orthorhombic As3 Ga2 In1 in Imm2, No. 44, +0.5% equibiaxial strain in (010); DFT-PBEsol (remark: without LO-TO splitting); ω<sub>max</sub>(Γ): 256 cm⁻¹